solution-phase binding step F⁻ + [ZrF₅(H₂O)]⁻ ⇄ [ZrF₆]²⁻ + H₂O (solvent: water)
functional: ωB97M-V/C-PCM//B3LYP-D4 with no outer waters
remark: the same calculation in ωB97M-V/SMD missed its lab check
base-10 logarithm of the binding constant K at 25 °C: 17.0

interstitial H in amorphous In-Ga-Zn-O with an In:Ga:Zn atomic ratio of 4:1:1, EF = E_CBM, μ = ½E(H₂)
functional: HSE06 (relaxed in HSE06)
remark: a learned potential made the glass; the activation energy is too high, to judge by measurements
std. dev. over samples of the combined lowest formation energy and long-range migration barrier, charge +1: 0.06 eV

O vacancy in the vicinity of the a-SiO₂/a-ZrO₂ interface, 1.2 Å into the amorphous ZrO2 from interface 1, total charge +2, reaction: H in the O vacancy + H on a nearby anion → the vacancy + H2
functional: HISS + transition-state theory with a kT/h prefactor
remark: one path at one site in one model; an end point may not be fully relaxed; more than one step, with one saddle converged; not checked against measurements
lg(kf/s⁻¹), ZPE-corrected, at 125 °C: 5.3
lg(kf/s⁻¹), ZPE-corrected, at 400 °C: 8.7
log10 of the backward rate constant in s⁻¹, including ZPE correction, at 125 °C: -3.7
log10 of the backward rate constant in s⁻¹, including ZPE correction, at 400 °C: 3.3

monoclinic zirconium(IV) oxide, point defect S_O, lowest-energy structure taken separately for each charge
functional: DD-r2SCAN
remark: not checked against measurements
relaxation volume for q = +2, EF at the VBM: 5.6 Å^3
relaxation volume in charge state +2 with the Fermi level at the conduction band minimum: 6.2 Å^3
formation energy shift per percent of tensile biaxial (001) strain, q = +2, at EF = EV: -186 meV/%
rate of change of formation energy with axial tensile strain, stress applied along [100] only, charge +2, electron chemical potential at the valence band maximum: 7 meV/%

the reaction chain-C6* → CCCCC* + C* on Co/Si-terminated CoSi(100), chain-C6: a chain of bare carbon atoms
functional: RPBE//rev-vdW-DF2
remark: the barrier may be far too high, as the path may not begin at the reactant's lowest pose
activation energy from the adsorbed reactant: 2.04 eV

amorphous ternary oxide containing gallium and zinc in a mole ratio of 1 to 5, O atom (bonded to 2 Ga and 2 Zn; 3.92 Å from the defect) at interstitial H (charge +1; as a hydroxyl; nearest metals Zn at 2.6 Å, Zn at 2.7 Å, Zn at 2.8 Å, Zn at 3.0 Å and Zn at 3.0 Å)
functional: LAK on r2SCAN geometries
remark: such values missed their lab check; a learned potential made the glass; includes a lasting rearrangement of the glass; the sign means little, as η is near 1
NQCC C_Q for ¹⁷O: 2.62 MHz

asymmetric 45° grain boundary (11 -2 -9 -8)/(-3 10 -7 -12) in hcp Ru
functional: PBEsol
remark: not checked against measurements
GB energy: 2.35 J m⁻²

(101) face of alpha-cristobalite SiO₂ carrying 4.9 hydroxyls per square nanometre as single silanols, C atom (in C10H24N3W; bonded to N and 3 C; one of 2 alike) of the adsorbed product of the step O-H* + W(NtBu)2(NMe2)2 → O-W(NtBu)2(NMe2)* + HNMe2, adsorption density 0.61 nm⁻²
functional: r2SCAN ΔSCF on r2SCAN+rVV10 geometries
remark: not checked against measurements; the product may have lower forms
core-level C 1s binding-energy shift (relative to C bonded to N and 3 C in gaseous W(NtBu)2(NMe2)2): 0.16 eV
initial-state part of the C 1s shift (relative to C bonded to N and 3 C in gaseous W(NtBu)2(NMe2)2): 0.65 eV
final-state (screening) part of the C 1s shift (relative to C bonded to N and 3 C in gaseous W(NtBu)2(NMe2)2): -0.49 eV

V (space group Im-3m)
functional: TASK
remark: not checked against measurements
ballistic conductance per unit area across the (001) plane: 2.16 ×10¹⁵ S/m²
ballistic conductance per unit area across the (110) plane: 2.07 ×10¹⁵ S/m²
ballistic conductance per unit area across the (111) plane: 2.07 ×10¹⁵ S/m²
⟨G/A⟩ in the ballistic limit, averaged over all plane normals: 2.10 ×10¹⁵ S/m²

hydroxylated monoclinic HfO2(-111), with 2.3 terminal OH and 2.3 bridging OH per nm², Hf atom (in Cl2HHfO; bonded to O and 2 Cl, and to 3 O of the surface) of the adsorbed product of the step O-HfCl3* + H2O → O-HfCl2(OH)* + HCl (earlier: HfCl4 binds at O-H and loses Cl as HCl), coverage 0.76 per nm²
functional: HSE06 ΔSCF on r2SCAN+rVV10 geometries
remark: its lab check passed, but had no case like this; its calibration, in a metal, may not carry over; the product may have lower forms; less sure for a transition metal in a compound
Hf 4f7/2 binding energy (referenced to the vacuum level of the adsorbate-free surface, calibrated to one measured line): 21.87 eV

gaseous Se(OEt)2
functional: PBE0-D3(BJ)
Se-O bond distance, center to ligand: 1.777 Å
intrinsic atomic orbital charge on the central Se: 0.66 e
Bader charge of the central Se atom: 0.97 e

polar Pca2₁ phase of Hf₀.₅Zr₀.₅O₂ with 3.12 cat.% Pb and compensating vacancies on 1.56% of O sites, all stresses relaxed to zero, one SQS model Zr₁₆Hf₁₅PbO₆₃, homogeneous (not domain-wall) switching with polar and spacer layers swapped
functional: r2SCAN+rVV10
remark: not checked against measurements
energy of the switched state relative to the initial state, with the dopant sites unchanged: 25.1 meV per formula unit
Ps = ΔP/2 along the c axis: 50.2 μC cm⁻²

gas-phase negative ion formation via e⁻ + WO₂Br → WO₂⁻ + Br
functional: B2GP-PLYP-D3(BJ)//ωB97X-D3(BJ)
remark: not checked against measurements; includes a large, rough spin-orbit shift; spin-contaminated
thermochemical threshold at 0 K: 2.34 eV

clean (10-10) surface of AlN following HBr adsorption to a coverage of 9.7 molecules/nm², surface area of 0.93 nm² per cell
functional: r2SCAN+rVV10
remark: a rebuilt layer, which a real surface needn't reach; from a provisional projection
mean ICOHP for Br-Al pairs where the added Br binds to 1 Al: -6.66 eV
mean Br-Al bond order (ICOBI) for added Br bonded to 1 Al: 0.90

amorphous In-Ga-Zn-O (In:Ga:Zn = 2:1:2), Ga atom (bonded to 4 O; 2.78 Å from the defect) at interstitial H (charge -1; as H on metal; nearest metals Zn at 1.6 Å, Zn at 1.7 Å, Ga at 2.8 Å, Zn at 3.3 Å and Ga at 3.3 Å)
functional: r2SCAN
remark: such values missed their lab check; a learned potential made the glass; usually not the lowest form at this charge
C_Q(⁷¹Ga): 11.3 MHz
EFG tensor asymmetry: 0.86

Li–Ne pair (neutral atoms, isolated), lowest-lying state found, measured from the free-atom dissociation limit
functional: scalar-relativistic MP2
remark: not checked against measurements
interaction energy at a separation of 0.6 Å: 72.44 eV
interaction energy at a separation of 0.7 Å: 44.36 eV
interaction energy at a separation of 0.8 Å: 26.65 eV
interaction energy at a separation of 0.9 Å: 15.94 eV
interaction energy at a separation of 1 Å: 9.546 eV
interaction energy at a separation of 1.1 Å: 5.739 eV

clean (100)-oriented TiN surface, inhibitor layer of (dimethylamino)trimethylsilane (bound by SiMe3(NMe2) → SiC5H14N* + ½ H2), A = 1.78 nm² per cell
functional: RPBE//r2SCAN+rVV10
remark: r2SCAN+rVV10 missed its lab check on layers' densities and losses; its electronic state is in doubt; this layer may not form
reaction energy per added molecule from 0 to 0.6 per nm²: 0.97 eV
reaction energy per added molecule from 0.6 to 1.1 per nm²: 1.08 eV
reaction energy per added molecule from 1.1 to 1.7 per nm²: 1.28 eV
reaction energy per added molecule from 1.7 to 2.2 per nm²: 1.95 eV
reaction energy per added molecule from 2.2 to 2.8 per nm²: 3.14 eV

polar Pca2₁ phase of Hf₀.₅Zr₀.₅O₂ with 12.5 cat.% Ga and compensating vacancies on 3.12% of O sites, (111) film, biaxial strain ε = 0%, one quasi-random cation arrangement in a Hf₁₄Zr₁₄Ga₄O₆₂ cell
functional: r2SCAN+rVV10
V/N_cation: 33.34 Å^3
mean anion polar displacement (fluorite reference): 0.196 Å
mean biaxial stress (tension positive): 0.2 GPa

amorphous In-Ga oxide (In:Ga = 3:1), O atom (bonded to 2 In and 1 Ga; 3.86 Å from the defect) at an O vacancy holding two H (charge 0; as two H on metals; the missing O was bonded to 1 In and 2 Ga; nearest metals Ga at 1.8 Å, In at 2.2 Å, Ga at 2.5 Å, Ga at 2.9 Å and Ga at 3.5 Å)
functional: LAK on r2SCAN geometries
remark: such values missed their lab check; a learned potential made the glass
NQCC C_Q for ¹⁷O: 4.42 MHz

CrB-type NbB (space group Cmcm)
functional: TASK
remark: not checked against measurements
ballistic conductance per unit area across the (001) plane: 0.573 ×10¹⁵ S/m²
ballistic conductance per unit area across the (100) plane: 0.449 ×10¹⁵ S/m²
ballistic conductance per unit area across the (010) plane: 0.561 ×10¹⁵ S/m²
ballistic conductance per unit area across the (110) plane: 0.464 ×10¹⁵ S/m²
ballistic conductance per unit area across the (101) plane: 0.500 ×10¹⁵ S/m²
ballistic conductance per unit area across the (011) plane: 0.573 ×10¹⁵ S/m²

MgO(100) (clean surface), O atom (bonded to C, and to Mg of the surface; one of 2 alike) of intact adsorbed CO2, adsorption density 0.71 nm⁻²
functional: r2SCAN ΔSCF on r2SCAN+rVV10 geometries
remark: not checked against measurements
ΔBE(O 1s) vs. O bonded to C in CO₂(g): -5.32 eV
initial-state component of the O 1s binding energy shift with respect to O bound to C in gaseous CO₂: -3.27 eV
O 1s BE shift due to final-state effects, referenced to O bound to C in CO₂ vapor: -2.05 eV

amorphous phosphosilicate with a 1:8 phosphorus-to-silicon atom ratio (represented by Si₃₂P₄O₇₄), reaction P-O + H2 → P-H + H-O of one molecule with one P-O bond, reacted state of one typical bond of 1.57 Å, first shell of 4 O around the attacked P and 1 P + 1 Si around the departing O, whose bond angle is 153°
functional: r2SCAN+rVV10
remark: the glass is a bond-switching model
Bader charge on P at the site of attack: 3.49 e
Bader charge of the leaving oxygen: -1.48 e
Bader charge on the attacking H atom of the molecule: -0.49 e
q_Bader(transferred H): 0.66 e

Nb_Se point defect in suspended monolayer 2H-WSe₂
functional: HSE06
remark: such sites, shapes and spins missed their lab check
net spin magnetic moment (q = -1): 2 μB
Nb–W bond length to the nearest neighbor (q = -1): 2.68 Å
QB(Nb) at q = -1: 0.73 e

(001) silicon with a Si₄O₅N₂ overlayer, Si dangling bond (backed by three Si, a centre of the Pb family) near the interface, 0.9 Å into the Si from interface 1, total charge +1, reaction: among the atoms of Si-H + H in a bond of the channel, a step that breaks Si-H and Si-H and forms Si-Si and H-H
functional: r2SCAN
remark: one path at one site in one model; a more direct path may be much lower; a lower spin state wasn't relaxed; the same calculation in HSE06 missed its lab check
forward reaction barrier: 1.21 eV